{"compound": "Cs3MoS3", "space_group": "C2/m", "method": "r²SCAN+rVV10", "energy above hull [meV/atom]": 0.0, "cohesive energy [eV/atom]": 3.71, "density [g/cm³]": 4.03}